{"compound": "free-standing (101) slab of polar orthorhombic (Pca21) Hf0.5Zr0.5O2 with 8 cation layers", "system": "P ∥ c, alternating Hf/Zr planes, 3 HF(ads)/37 Å² on each face", "method": "r2SCAN+rVV10", "remark": "not checked against measurements; it may have no barrier to the lower form; only metastable", "mean bond length in cation layer 7 (counted from the polarization's positive face) [Å]": 2.135, "mean bond length in cation layer 8 (counted from the polarization's positive face) [Å]": 2.099}
{"compound": "free-standing (101) slab of polar orthorhombic (Pca21) ZrO2 with 8 cation layers", "system": "polar c axis, 3 NH substituting for O per face in a 37 Å² surface cell", "method": "r2SCAN+rVV10", "remark": "not checked against measurements; it may have no barrier to the lower form; only metastable", "mean bond length in cation layer 7 (counted from the polarization's positive face) [Å]": 2.151, "mean bond length in cation layer 8 (counted from the polarization's positive face) [Å]": 2.102}